HfZrO4 (HZO) (space group Pc), substitutional S on the O site (SO), O position, neighbour shell 2 Hf + 1 Zr averaging 2.11 Å, spin moment 0 μB at q = +2, 1 μB at q = +1, metastable at q = +1; r2SCAN (remark: one charge is never the lowest (negative U); the carrier changes its orbital on the way; one vibration describes it poorly; such barriers missed their lab check, and real ones can be far lower); Marcus-theory energy barrier to electron capture, initial charge +2: 0.05 eV
amorphous Ga-Zn mixed oxide with a molar Ga-to-Zn ratio of 1:1, O atom (bonded to 1 Ga and 3 Zn; 3.63 Å from the defect) at interstitial H (charge +1; as a hydroxyl; nearest metals Ga at 2.3 Å, Ga at 2.3 Å, Zn at 2.4 Å, Ga at 2.7 Å and Zn at 3.0 Å); HSE06 on r²SCAN geometries (remark: such values missed their lab check; a learned potential made the glass; includes a lasting rearrangement of the glass); oxygen-17 quadrupolar coupling C_Q: -2.00 MHz
amorphous In-Zn mixed oxide with a molar In-to-Zn ratio of 1:3, In atom (neighbours O at 2.07, 2.08, 2.17, 2.23 and 2.24 Å; nearest metal Zn at 3.08 Å; 3.94 Å from the defect) at an O vacancy (charge +2; the missing O was bonded to 3 In and 1 Zn; nearest metals In at 2.0 Å, Zn at 2.3 Å, In at 2.4 Å, In at 2.7 Å and In at 3.5 Å); r2SCAN (remark: not checked against measurements; a learned potential made the glass; includes a lasting rearrangement of the glass; without the cell's charged background, about 0.2 eV higher per unit of positive charge; with the core hole its sign may differ); initial-state indium 1s core-electron binding energy minus its mean value in the film without defects: 0.00 eV; In 1s binding energy shift in the initial-state approximation, relative to the same atom without the defect: 0.57 eV
single Mo adatom on monolayer h-BN under 1.5% of biaxial tension; HSE06+D3(BJ)//r²SCAN+rVV10 (remark: the same calculation in r2SCAN+rVV10 missed its lab check on metal adatoms); atomic adsorption energy with respect to the isolated atom (negative means binding): -0.373 eV
Ge(111) covered by 1 ML H (one per top Ge atom), etch step (*Ge)3Ge(NH2) + HCl(g) → (*Ge)2GeCl(NH2) + *GeH (HCl breaking the Ge-Ge back bond), 1.25 nm² supercell; ωB97M-V//r²SCAN+rVV10 (remark: not checked against measurements); ΔE from the separated reactants to the product: 0.24 eV
N(CH3)2* dissociation to CH3NCH2* and H* on the Co/Si-terminated CoSi(100) surface with 12.8 preadsorbed Si atoms per nm², supercell area of 1.17 nm²; rev-vdW-DF2 (remark: the barrier may be too high, as the path starts above the reactants' lowest state; the surface itself rearranges); d(C–H) at the transition state for the bond being cleaved: 1.75 Å; transition-state imaginary-mode wavenumber with immobile slab atoms, sign dropped: 639 cm⁻¹; net Bader charge of the adsorbate at the transition state: -0.82 e; ΔE_ZPE‡ for the forward reaction: -0.18 eV
cubic scandium oxide, interstitial Au (Au(i)), ground-state configuration along the migration path; r2SCAN (remark: a rival form or path lies close; not checked against measurements); lowest of the three principal elastic dipole components, charge +1, Fermi level pinned to the VBM (positive = lattice dilation): 11.9 eV; middle principal elastic dipole moment at charge +1, Fermi level at VBM (sign convention: positive expands the crystal): 17.5 eV; largest eigenvalue of the defect force-dipole tensor at charge +1, with the Fermi level at the valence band edge (positive when the defect expands the lattice): 21.0 eV
the reaction CH3CH(CH3)OH* → CH3CH(CH3)O* + H* on Ru(0001) precovered with 5.9 CH3 per nm², 1.02 nm² cell; RPBE//rev-vdW-DF2; ETS(covered) − ETS(clean), both relative to the gas phase: 0.23 eV